At the DFT-r2SCAN level, Sc<sub>2</sub>Rh intermetallic (I4/mcm) shows a shortest Sc–Rh bond length of 2.78 Å.

According to r2SCAN+rVV10, KSr3Br7 (Cmcm) has a calculated band gap of 4.28 eV.

At the r2SCAN+rVV10 level, Cl2 H8 N2 O2 Pt1 (P2<sub>1</sub>/m) shows an electron effective mass along [010] of 1.5 mₑ, an electron effective mass m* along a direction tilted 11° from the reciprocal axis a* of 2.9 mₑ and an effective mass m<sub>n</sub>* for electrons 11° away from the c axis of 4.5 mₑ.

At the DFT-r2SCAN level, ScHfPdAu intermetallic (F-43m) shows an electronic density of states at the Fermi level N(E<sub>F</sub>) of 0.73 per eV per atom.